First-principles data

crystal	space group	theory	mean clamped-ion dielectric constant	static refractive index n(0) averaged over directions
CaZrSiGeO7	P1, #1	DFT (r2SCAN)	3.287	1.813